Simulation summary

r²SCAN+rVV10 gives the (101) surface plane of Ag2MgSiSe4 in I-42m, No. 121 (remark: perhaps lowered by a distortion) a surface energy σ of 0.47 J m-2.